1. La1 Si2 Sr1 Zn2 (P-3m1), +1.5% biaxial strain in the (0001) plane: BLYP near-Fermi-level density of states (DOS, window half-width ≈ 0.2 eV) 0.405 states/eV per atom, strain energy per atom 4.741 meV atom⁻¹, mean biaxial stress (tension positive) 1.977 GPa
2. Bi3 Fr8 Pd4 Sb1 (Imm2): PBEsol near-Fermi-level density of states (DOS, window half-width ≈ 0.4 eV) 0.709 states/eV per atom
3. Cd2 S1 Sn2 Te3 (P4/mmm): SCAN ΔH_f -0.29 eV atom⁻¹
4. TaNbInGe (P-3m1): HSE06 (remark: doubtful: it relaxed to a cell whose proportions differ from the given one's by over 8%) ΔH_f 0.10 eV atom⁻¹